DFT results

Compound & Symmetry & Theory & Result \\
\hline
beta-cobalt pyroarsenate & - & r²SCAN+U & crystallographic density D$_x$ 4.80 g cm⁻³; energy relative to competing phases 22 meV atom⁻¹ \\
YMgSiH & Pnma & r²SCAN+rVV10 & crystallographic density D$_x$ 3.59 g cm⁻³; cohesive energy 3.93 eV per atom; density of states at the Fermi level 0.048 per eV per atom \\